Simulation summary

Fe5Sn7 (I4mm) by DFT (r2SCAN) => average QTAIM charge of Fe 0.01 e, average QTAIM charge of Sn -0.01 e
La4InSi3 (lanthanum indium silicide) (Pmm2, #25) by DFT (r2SCAN) => In 5p orbital occupancy per atom 2.1, In 5p-band center vs. E_F (occupied states) -1.88 eV, Si 3p orbital occupancy per atom 2.8, Si 3p-band center vs. E_F (occupied states) -2.40 eV
Fr2SrF4 (I4/mmm) by DFT (r2SCAN) => ΔE_hull 7 meV atom⁻¹, crystal density 5.85 g/cm3, SOC-corrected formation energy -3.389 eV atom⁻¹
Y3Ru2Ag intermetallic (P4/mmm, #123) by DFT (r2SCAN) => hyperbolic bandwidth 0.00 eV, average interband dielectric loss factor ε″ over the 800–2500 nm band 37
ZrTa8Nb2 intermetallic (C2/m, #12) by DFT (r2SCAN) => bulk elastic modulus 178 GPa
SrPt2Sb2 (strontium platinum antimonide) (C2/m, #12) by DFT (r2SCAN) => E_f -0.80 eV atom⁻¹
K2LiPaTe4 (potassium lithium protactinium telluride) (P2/m, #10) by r²SCAN+rVV10 => valence-band hole effective mass at an angle of 9° to the reciprocal axis a* 1.3 m_e, m_h* (∥ b) 3.1 m_e, m_h* (9° from c) 3.8 m_e
Sr2Pt4InGe3 (P-4m2) by DFT (r2SCAN) => d_NN(Pt–Ge) 2.47 Å, d_NN(Pt–In) 2.66 Å, d_NN(Sr–Pt) 3.35 Å